{"formula": "Ga5AlPNAs4", "sg": "Cm", "xc": "PBEsol", "energy of mixing from Ga5AlN2As4 and Ga5AlP2As4 in the Cm structure [meV/atom]": 21.31}